First-principles data

According to rev-vdW-DF2, the magnesium tin oxide MgSn3O4 [P4mm] (remark: without LO-TO splitting) has a highest optical phonon frequency at Γ of 625 1/cm.